First-principles data

Within RPBE//rev-vdW-DF2, SiH3Cl adsorbed on Si-terminated tetragonal MoSi2(112) precovered with 1.8 C6H6 per nm² (periodic surface cell of 1.65 square nanometres) (remark: the same calculation in rev-vdW-DF2 missed its lab check on clean surfaces) is found to have an adsorption energy E_ads (negative = bound) of 0.20 eV.

the reaction CH3CH(CH2)CH3* → CH3C(CH2)CH3* + H* on Al-terminated NiAl(100) was studied in harmonic transition-state theory on rev-vdW-DF2 (remark: this method missed its lab check on barriers; the barrier may be too low, as DFT didn't follow the whole path), where its log10 of the rate constant of the forward reaction in s⁻¹ at 200 °C equals 6.1, its log10 of the rate constant of the forward reaction in s⁻¹ at 300 °C equals 7.4, its log10 of the rate constant of the forward reaction in s⁻¹ at 400 °C equals 8.2 and its common logarithm of the rate constant of the back reaction in s⁻¹ per site, at 300 °C and unit coverages equals 4.0.

Within HSE06 hybrid DFT, an Al atom (bonded to 5 O at 1.76 to 2.04 Å; 2.2 Å from the defect's centre; 2.5 Å into the amorphous Al2O3 from the interface) at an O vacancy (charge +2; 1.9 Å into the amorphous Al2O3 from the interface) in a stack of all-amorphous Al2O3-on-InGa3Zn2O8 stack (remark: one small model of the interface) is found to have a q_IAO(Al) in the ground state of 1.32 e.

Within r²SCAN+rVV10, pyridine adsorbed on bare Si(111), with adatoms and rest atoms (2×2) (molecular adsorbate, areal density 0.65 nm⁻²) is found to have an adsorption-induced deformation energy of the surface of 0.66 eV, a deformation energy of the adsorbate of 1.57 eV, an interaction energy of the strained adsorbate and surface in the distortion/interaction analysis of -3.66 eV and a nonlocal dispersion contribution to the adsorption energy of -0.36 eV.

The etch step CF3I(g) → CF3 (on 1 O) + I (on 2 Ga), with the surface's Ga-O formed, and Ga-O and Ga-O parted (CF3I breaking its C-I bond) on unpassivated β-Ga2O3 (010) surface (lateral cell size: 1.37 nm²) was studied in rev-vdW-DF2//r²SCAN+rVV10 (remark: not checked against measurements; the surface is metastable, as it has a lower form), where its Ea (from the adsorbed state) equals 1.48 eV, its relative TS energy (separated reactants = 0) equals 0.62 eV and its reverse barrier height equals 3.63 eV.

Within r2SCAN meta-GGA, an O atom (bonded to 3 In; 3.10 Å from the defect) at an O vacancy holding one H (charge -1; as H on metal; the missing O was bonded to 3 In and 1 Ga; nearest metals Ga at 1.8 Å, In at 2.2 Å, In at 2.4 Å, In at 2.7 Å and Ga at 2.8 Å) in indium gallium oxide (amorphous, 1 In per 2 Ga) (remark: such values missed their lab check; a learned potential made the glass; metals trap two of the electrons, and in HSE06 such forms are almost never as stable as charge +1; includes a lasting rearrangement of the glass) is found to have an oxygen-17 quadrupolar coupling C_Q of 5.50 MHz and an EFG tensor asymmetry of 0.25.

Within r²SCAN-D4//ωB97X-D3(BJ), the gas-phase abstraction Ru(acac)3 + CH3 → Ru(CH3C(O)CHC(CH2)O)(acac)2 + CH4 (acac: acetylacetonate) (remark: the same calculation in ωB97M-V missed its lab check on transition metals' reaction enthalpies) is found to have a ΔHr(T = 298 K) of -62.8 kJ mol⁻¹.

Within PBE0-D3(BJ)/SMD//B3LYP-D4, the aqueous cleavage of the Al-N bond of Al(OH)2(H2O)-NH2 (a cluster model of AlN) by HCl (3 further explicit waters, etchant at 1 mol/L, its parts already together, a path on which the metal first binds the new group) (remark: this method missed its lab check; includes the metal's uptake of water; the metal may hold too few waters) is found to have a free energy of the pre-reaction complex with respect to the isolated reactants at 25 °C of -20.0 kJ mol⁻¹, a free energy of TS1 (Al–Cl formation with H transfer) relative to the isolated reactants at 25 °C of -1.2 kJ mol⁻¹, an intermediate free energy referenced to the free reactants (bond not yet broken, entering group other than water bonded to the metal, 25 °C) of -11.0 kJ mol⁻¹, a Gibbs free energy of TS2 (Al–N bond cleavage) relative to the separated reactants at 25 °C of 21.1 kJ mol⁻¹ and a ΔG of the product complex vs. separated reactants (25 °C) of -33.5 kJ mol⁻¹.